Computed values

At the PBEsol on r2SCAN geometries level, substitutional In on the Ti site in amorphous TiSi (mean of the per-site values) (remark: not checked against measurements; a learned potential made the glass; some hops differ from the host atom's; sites were chosen for an easy hop of the host's atom) shows a binding energy to a neighbouring Ti vacancy (positive if they attract) of 0.23 eV.

At the PBEsol on r2SCAN geometries level, substitutional Rh on the Ti site in amorphous TiSi (mean of the per-site values) (remark: not checked against measurements; a learned potential made the glass; some hops don't start from their lowest state; some hops differ from the host atom's; sites were chosen for an easy hop of the host's atom) shows a binding energy to a neighbouring Ti vacancy (positive if they attract) of -0.30 eV and an activation energy of the vacancy hop relative to Ti's own (barrier difference less binding) of 0.04 eV.

According to PBEsol on r2SCAN geometries, substitutional Cu on the Ti site in amorphous TiN (mean of the per-site values) (remark: not checked against measurements; a learned potential made the glass; only 2 sites gave a value; sites were chosen for an easy hop of the host's atom) has a binding energy to a neighbouring Ti vacancy (positive if they attract) of -0.04 eV.